Computed values

At the MACE-MPA-0 (machine-learned potential) level, Cu2Zn3O5 (R3m) shows an elastic constant C44 of 17.54 GPa, a Poisson's ratio (Hill average) of 0.406, a longitudinal speed of sound in a polycrystal of 5.407 km/s, a transverse speed of sound in a polycrystal of 2.156 km/s and an elastic Debye temperature of 316.4 K.
According to SevenNet-0 (machine-learned potential), InSc2GaN4 (P4/mmm) has an elastic constant C44 of 106.2 GPa.
At the r2SCAN+rVV10 level, δ-titanium mononitride shows an elastic constant C44 of 182.2 GPa, a Poisson's ratio (Hill average) of 0.221, a longitudinal speed of sound in a polycrystal of 10.31 km/s, a transverse speed of sound in a polycrystal of 6.173 km/s and an elastic Debye temperature of 962.6 K. In the lab, it shows a C44 of 163 GPa (cubic), a Poisson's ratio of 0.25, a longitudinal speed of sound of 9.4 km/s (Brillouin scattering), a transverse speed of sound of 5.72 km/s (Brillouin scattering) and a Debye temperature of 636 K (B1, calorimetric, computed per mole of metal atoms only, low-temperature specific heat).
According to PET-OMAD-S (machine-learned potential), Zn3Be2Se2Te3 (R3m) has an elastic constant C44 of 25.45 GPa, a Poisson's ratio (Hill average) of 0.286, a longitudinal speed of sound in a polycrystal of 4.226 km/s, a transverse speed of sound in a polycrystal of 2.312 km/s and an elastic Debye temperature of 268.3 K.